Computed values

Formula	Space group	System	Functional	Result
Sr2CdBiSb	Cmc21	-	DD-RSH-CAM	calculated minimum direct energy gap 0.789 eV
CaAs2O6	C2/m	-	DFT (LDA)	CBM effective mass 0.52 m0
Al5N2As3	R3m	on the lattice of Ga5N2As3	r2SCAN+SOC	electronic DOS in a window of about ±0.2 eV centered on the Fermi energy 0.052 states/eV per atom
ordered Ba₀.₂Ca₀.₈Te	C2/m, no. 12	-4.5% (001) biaxial strain, out-of-plane dimension fixed	DFT-PBEsol	average distance from each atom to its closest neighbor 3.054 Å; shortest Ba–X distance (X in the first shell) 3.251 Å; maximum distance from Ba to its first-shell neighbors 3.326 Å